Computed values

Within r²SCAN+rVV10, a Si dangling bond (backed by three Si, a centre of the Pb family) near the interface of SiO<sub>2</sub>/Si(110) (0.7 Å into the Si from interface 2, total charge 0, reaction: Si• + H2 → Si-H + H) (remark: one path at one site in one model; the released atom ends up bonded, not free; the same calculation in HSE06 missed its lab check) is found to have an activation energy of the forward reaction of 1.00 eV, a backward barrier of 0.65 eV and a ΔE = E<sub>final</sub> − E<sub>initial</sub> of 0.35 eV. Within HSE06, a dangling bond on a Si atom back-bonded to two Si atoms and one O atom near the HfO<sub>2</sub>/SiO<sub>2</sub>/Si(001) interface (model 2) (0.5 Å into the Si from interface 1, the upper (001) face of Si against SiO2, total charge +1, reaction: Si-H + H in a bond of the channel → bare Si + H2) (remark: one path at one site in one model; this method missed its lab check) is found to have an activation energy of the forward reaction of 1.18 eV, a backward barrier of 0.76 eV and a ΔE = E<sub>final</sub> − E<sub>initial</sub> of 0.42 eV. Within HISS, a Ga dangling bond (backed by three N) near the interface of Si3N4 on the polar faces of GaN (0.6 Å into the GaN from interface 1, the Ga face, (0001), of GaN against Si3N4, total charge 0, reaction: Ga-H → bare Ga + H on a nearby anion) (remark: one path at one site in one model; a route with other bond changes is lower; not checked against measurements) is found to have an activation energy of the forward reaction of 2.93 eV and a backward barrier of 1.44 eV. O-vacancy defect near the interface of an amorphous HfO<sub>2</sub> film on amorphous SiO<sub>2</sub> (model #2) (1.0 Å into the amorphous HfO2 from interface 1, total charge +1, reaction: H in the O vacancy → the vacancy + H on a nearby anion) was studied in r²SCAN (remark: one path at one site in one model; not checked against measurements), where its activation energy of the forward reaction equals 2.51 eV, its backward barrier equals 0.10 eV and its ΔE = E<sub>final</sub> − E<sub>initial</sub> equals 2.41 eV. a Si dangling bond (backed by one Ge, one O and one Si) near the interface of SiO2 on Si0.5Ge0.5(001) strained to Si (0.7 Å into the Si0.5Ge0.5 from interface 2, total charge 0, reaction: Si• + H2O → Si-OH + H) was studied in HSE06 (remark: one path at one site in one model; the released atom ends up bonded, not free; not checked against measurements), where its activation energy of the forward reaction equals 0.10 eV, its backward barrier equals 1.01 eV and its ΔE = E<sub>final</sub> − E<sub>initial</sub> equals -0.91 eV. a Si dangling bond (three O back bonds) near the interface of SiO<sub>2</sub> with the polar faces of 4H-SiC (4.6 Å into the amorphous SiO2 from interface 1, the Si face, (0001), of 4H-SiC against SiO2, total charge 0, reaction: Si-H + H′2 → Si-H′ + HH′) was studied in RPBE (remark: one path at one site in one model; the same calculation in HSE06 missed its lab check), where its activation energy of the forward reaction equals 2.81 eV, its backward barrier equals 2.77 eV and its ΔE = E<sub>final</sub> − E<sub>initial</sub> equals 0.04 eV. a threefold-coordinated As with a dangling bond, bonded to one As, one Ga and one In, near the interface of Al<sub>2</sub>O<sub>3</sub> on the As-terminated In<sub>0.5</sub>Ga<sub>0.5</sub>As(001) surface (1.3 Å into the In0.5Ga0.5As from interface 1, the upper As-terminated (001) face of In0.5Ga0.5As against Al2O3, total charge 0, reaction: As• + H2O → As-OH + H) was studied in r²SCAN+rVV10 (remark: one path at one site in one model; the released atom ends up bonded, not free; an end point may not be fully relaxed; more than one step, with one saddle converged; the path dips below its start; not checked against measurements), where its activation energy of the forward reaction equals 1.75 eV. Within r²SCAN, O-vacancy defect near the interface of an amorphous SiO<sub>2</sub> film on amorphous InGaZnO<sub>4</sub> (model #2) (1.8 Å into the amorphous SiO2 from interface 2, total charge +1, reaction: H in the O vacancy → the vacancy + H on a nearby anion) (remark: one path at one site in one model; not checked against measurements) is found to have an activation energy of the forward reaction of 2.27 eV, a backward barrier of 0.35 eV and a ΔE = E<sub>final</sub> − E<sub>initial</sub> of 1.92 eV. host O atom near the interface of a-HfO<sub>2</sub> on a-InGaZn<sub>4</sub>O<sub>7</sub> (2.9 Å into the amorphous InGaZn4O7 from interface 2, total charge +1, reaction: O-H → H on another O, sought towards the channel's middle) was studied in r²SCAN (remark: one path at one site in one model; the reactants have a lower arrangement; not checked against measurements), where its activation energy of the forward reaction equals 0.34 eV and its ΔE = E<sub>final</sub> − E<sub>initial</sub> equals 0.17 eV. Within HISS, a regular O atom near the interface of amorphous SiO2 on β-Ga2O3(-201) (3.1 Å into the amorphous SiO2 from interface 2, total charge +1, reaction: O-H → H on another O, sought towards the channel's middle) (remark: one path at one site in one model; not checked against measurements) is found to have an activation energy of the forward reaction of 0.41 eV, a backward barrier of 1.11 eV and a ΔE = E<sub>final</sub> − E<sub>initial</sub> of -0.69 eV. missing O atom near the interface of amorphous ZrO<sub>2</sub> with amorphous Al<sub>2</sub>O<sub>3</sub> (0.6 Å into the amorphous ZrO2 from interface 1, total charge +1, reaction: H in the O vacancy → the vacancy + H on a nearby anion) was studied in HISS (remark: one path at one site in one model; not checked against measurements), where its activation energy of the forward reaction equals 2.61 eV, its backward barrier equals 0.50 eV and its ΔE = E<sub>final</sub> − E<sub>initial</sub> equals 2.11 eV. a regular Si-Si bond near the SiO<sub>2</sub>/Si<sub>0.75</sub>Ge<sub>0.25</sub>(001) interface with Si<sub>0.75</sub>Ge<sub>0.25</sub> strained to Si (1.6 Å into the Si0.75Ge0.25 from interface 1, total charge 0, reaction: Si-Si + HCl → Si-Cl + H-Si) was studied in RPBE (remark: one path at one site in one model; more than one step, with one saddle converged; not checked against measurements), where its activation energy of the forward reaction equals 1.37 eV and its backward barrier equals 0.78 eV. missing O atom near the interface of amorphous HfO<sub>2</sub> with amorphous InGa<sub>3</sub>Zn<sub>2</sub>O<sub>8</sub> (0.9 Å into the amorphous HfO2 from interface 2, total charge +2, reaction: H in the O vacancy + H on a nearby anion → the vacancy + H2) was studied in HISS (remark: one path at one site in one model; not checked against measurements), where its activation energy of the forward reaction equals 2.01 eV, its backward barrier equals 0.37 eV and its ΔE = E<sub>final</sub> − E<sub>initial</sub> equals 1.64 eV. Within HSE06, DB_Si (Ge2O back-bond configuration) near the Si<sub>0.75</sub>Ge<sub>0.25</sub>(001)/SiO<sub>2</sub>/HfO<sub>2</sub> interface (Si<sub>0.75</sub>Ge<sub>0.25</sub> at the in-plane lattice constant of Si) (0.4 Å into the Si0.75Ge0.25 from interface 4, the lower (001) face of Si0.75Ge0.25 against SiO2, total charge 0, reaction: among the atoms of Si-H + HCl, a step that breaks Si-H, O-H and Hf-Cl and forms Si-Cl and H-H) (remark: one path at one site in one model; a more direct path may be much lower; not checked against measurements) is found to have an activation energy of the forward reaction of 2.30 eV. Within r²SCAN, dangling bond on a silicon atom with two nitrogen and one oxygen nearest neighbors, in the vicinity of the Si<sub>4</sub>O<sub>5</sub>N<sub>2</sub>/Si(001) interface (4.1 Å into the amorphous Si4O5N2 from interface 1, total charge 0, reaction: Si-Cl + H2O → Si-OH + HCl) (remark: one path at one site in one model; an end point may not be fully relaxed; the path dips below its start; not checked against measurements) is found to have an activation energy of the forward reaction of 0.72 eV and a ΔE = E<sub>final</sub> − E<sub>initial</sub> of -0.07 eV. an As dangling bond (back-bonded to two Ga and one Al) near the Al<sub>2</sub>O<sub>3</sub>/As-terminated GaAs(001) interface (1.0 Å into the GaAs from interface 2, the lower As-terminated (001) face of GaAs against Al2O3, total charge 0, reaction: As-H → bare As + H in a nearby bond) was studied in RPBE (remark: one path at one site in one model; the bonds that change differ from those named; not checked against measurements), where its activation energy of the forward reaction equals 1.56 eV. regular zinc-oxygen bond near the interface of amorphous Al<sub>2</sub>O<sub>3</sub> on amorphous InGaZn<sub>4</sub>O<sub>7</sub> (0.1 Å into the amorphous InGaZn4O7 from interface 2, total charge 0, reaction: Zn-O + H2O → Zn-OH + H-O) was studied in r²SCAN+rVV10 (remark: one path at one site in one model; the bonds that change differ from those named; an end point may not be fully relaxed; more than one step, with one saddle converged; not checked against measurements), where its activation energy of the forward reaction equals 1.30 eV. Within HSE06, an N dangling bond (backed by two Si) near the interface of Si2N2O on Si(001) (0.9 Å into the amorphous Si2N2O from interface 1, total charge +1, reaction: among the atoms of N-H + H on an anion, a step that breaks Si-H, Si-Si, Si-H and N-H and forms Si-Si, Si-N and H-H) (remark: one path at one site in one model; a more direct path may be much lower; an end point may not be fully relaxed; more than one step, with one saddle converged; the path dips below its start; not checked against measurements) is found to have an activation energy of the forward reaction of 1.01 eV. a regular Al-O bond near the interface of Al2O3 on Ge(001) (0.9 Å into the amorphous Al2O3 from interface 1, the upper (001) face of Ge against Al2O3, total charge 0, reaction: Al-O + H2 → Al-H + H-O) was studied in HSE06 (remark: one path at one site in one model; not checked against measurements), where its activation energy of the forward reaction equals 2.20 eV, its backward barrier equals 0.07 eV and its ΔE = E<sub>final</sub> − E<sub>initial</sub> equals 2.13 eV. a near-interface Si dangling bond backed by three C, Al<sub>2</sub>O<sub>3</sub> on 4H-SiC(0001) (0.8 Å into the 4H-SiC from interface 1, the Si face, (0001), of 4H-SiC against Al2O3, total charge +1, reaction: Si-H + H on an anion → bare Si + H2) was studied in HISS (remark: one path at one site in one model; the same calculation in HSE06 missed its lab check), where its activation energy of the forward reaction equals 1.80 eV, its backward barrier equals 0.09 eV and its ΔE = E<sub>final</sub> − E<sub>initial</sub> equals 1.71 eV.